Simulation summary

At the r2SCAN+rVV10 level, Pb₂ZnO₂I₂ (space group C2/m) (same cell size and shape as Pb₂CdO₂I₂) (remark: without LO-TO splitting) shows a top optical phonon of 423 cm-1. According to HISS, LaYO₃ (space group C2/m) has a volume of 15 Å³/atom.